DFT results

r2SCAN+rVV10 gives KBe2F5 in C2 an E_f of -3.46 eV per atom.
DFT (r2SCAN) gives LiPd2Cu in P4/mmm an E_f of -0.30 eV per atom.
DFT-PBE predicts that LaPtSi in I41md has an E_f of -1.15 eV per atom.
Experiment gives TeO2 (P41212) a formation enthalpy of -322.6 kJ/mol, or -1.115 eV/atom (298 K). DFT-PBE gives γ-tellurium dioxide an E_f of -0.98 eV per atom.